## bare anatase TiO2(001), etch step HCl(g) → Cl (on 1 Ti) + H (on 1 O), with the surface's Ti-O parted (HCl splitting its H-Cl bond, starting over Ti and O), 1.28 nm² cell
HSE06-D3(BJ)//r²SCAN+rVV10 results
remark: not checked against measurements; other bonds change too; the surface is metastable, as it has a lower form
reaction energy ΔE for the same dissociation step (most stable product found relative to the isolated reactants, possibly bonded differently than in the equation): -2.47 eV

## isolated Pb adatom on a 1T-SnS2 monolayer
PBEsol results
remark: the same calculation in r2SCAN+rVV10 missed its lab check on barriers
Ed (hopping, easiest direction): 0.319 eV

## F⁻-mediated scission of Si-N in SiF2-NH of ring SiF2NH(SiH2NH)3 (cluster model for silicon nitride) in water, 3 further explicit waters, etchant at 1 mol/L, associative path
ωB97M-V/SMD//B3LYP-D4 results
remark: this method missed its lab check; ωB97M-V's Si-N barriers are far below those from measured etch rates
Gibbs free energy of activation ΔG‡ at 25 °C for the greatest climb from the reactants or any previously reached minimum (whether or not on the path): 64.3 kJ/mol
decadic logarithm of the Eyring–Polanyi rate per bond in s⁻¹ at 25 °C with etchant at 1 mol dm⁻³: 1.5
log_10 of the second-order transition-state theory rate constant per bond in M⁻¹ s⁻¹ (25 °C, dilute limit): 3.7

## amorphous In-Zn oxide (In:Zn = 1:3), Zn atom (bonded to 4 O; 3.85 Å from the defect) at interstitial H (charge -1; as H on metal; nearest metals Zn at 1.6 Å, Zn at 1.7 Å, Zn at 2.8 Å, Zn at 3.1 Å and Zn at 3.2 Å)
r2SCAN results
remark: such values missed their lab check; a learned potential made the glass; usually not the lowest form at this charge; includes a lasting rearrangement of the glass; the sign means little, as η is near 1
⁶⁷Zn quadrupole coupling C_Q (eQV_zz/h): 14.6 MHz
asymmetry parameter of the nuclear quadrupole interaction: 0.92